Simulation summary

TiMo4S8Se2 (Cm, #8), 2D form, 1 layer thick
functional: LDA
remark: doubtful: the gap is so narrow that the bands may be crossed or inverted
calculated band gap E_g: 0.08 eV

TlSe-type InGaSe2, Sn at the Ga position, 1/8 substitution
functional: AM05
remark: doubtful: it includes the strain energy of another functional's geometry
energy of substitution: 1.18 eV